With HSE, we obtain for MgP4 (P21/c) (at 5 GPa) a computed smallest valence-to-conduction band gap at the same k-point of 1.112 eV.